DFT results

PBE+D3(BJ) gives monoclinic ordered AlP0.75As0.25(010) surface [Cm] (5.9 Å thin film) an ionisation energy of 5.51 eV.
PBE+D3(BJ) gives trigonal Al2NP [P3m1] (remark: doubtful: it includes the strain energy of another functional's geometry) an enthalpy of formation of -0.77 eV per atom.
r2SCAN predicts that In5N4As [Imm2] has a near-Fermi-level density of states (DOS, window half-width ≈ 0.2 eV) of 0.089 states/eV per atom.
HSEsol predicts that rhombohedral TlGaSeTe [R3m] has a calculated min. direct gap of 0.417 eV.
r2SCAN predicts that tetragonal YScInN3(110) surface [I4mm] (4.7 Å thin film) has a mean nearest-neighbor separation of 2.220 angstrom, a vertical distance between the film's topmost and bottommost nuclei of 2.456 angstrom and a shortest nearest-neighbor distance of 2.086 angstrom.
PBE gives trigonal Ba2SrHfTi2O9 [P3m1] an average volume per atom of 13.4 Å³ per atom.
PBE0@PBE predicts that 3C-SiC(110) surface (H-terminated 9.2 Å slab) has a calculated min. direct gap of 3.629 eV. In the lab, bulk SiC (3C, F-43m) shows a smallest direct gap of 6.0 eV (298 K).
LDA gives NaTl-type NaIn(001) surface (3.7 Å thin film) a work function φ of 3.04 eV.
PBE predicts that the point defect Mo_{Ti} in trigonal Hf2TiC3 [P-3m1] (1 out of 4) has a near-Fermi-level density of states (DOS, window half-width ≈ 0.4 eV) of 0.228 states/eV per atom.
PBEsol predicts that rhombohedral ordered Sn0.25Si0.25Ge0.5 [R3m] has an average volume per atom of 24.8 Å³ per atom.
PET-OMat-S (machine-learned potential) gives the neutral point defect V_{Ti} in rhombohedral Ti2CN [R-3m] (biaxial ε_∥ = +1.5% in (0001) ({111} in cubic indices), 28 atoms/cell, μ_i from the pure elements) an E_form of 5.52 eV.
PBE gives rhombohedral WTeO6(10-10) surface [R-3] (4.4 Å thin film) an ionisation energy of 8.55 eV.
PBEsol predicts that the point defect Al_{Zn} (next to 4 S) in rhombohedral CdZnSSe [R3m] (1 out of 8) has an energy of substitution of 0.42 eV.
PBE+D3(BJ) gives rhombohedral AlGaMgS4 [R3m] an a-axis length of 3.688 angstrom, a lattice parameter c of 35.43 angstrom, a density ρ of 2.975 g/cm3, a mean nearest-neighbor separation of 2.339 angstrom and an average interlayer spacing of 11.81 angstrom.
PBE+D3(BJ) predicts that monoclinic ordered Sb2Se0.5Te2.5(010) surface [Cm] (8.5 Å thin film) has an ionisation energy of 4.84 eV.
r2SCAN predicts that cubic Zr(001) surface [Fm-3m] (6.8 Å thin film) has a γ_surf of 1.51 J/m². As measured, Zr (α (hcp), P63/mmc) has a mean surface energy of 1.9 J/m².